Computed values

Within r2SCAN+rVV10, Cl2 adsorbed on Si0.5Ge0.5(100)-(2×1), with one H on each dimer atom (coverage 0.82 per nm², intact) (remark: one random arrangement of the alloy; at best metastable, as a reacted form is lower in r2SCAN+rVV10) is found to have a shortest bond from adsorbate Cl to surface H of 2.02 Å and a largest change in Cl-Cl bond length on adsorption of 0.075 Å.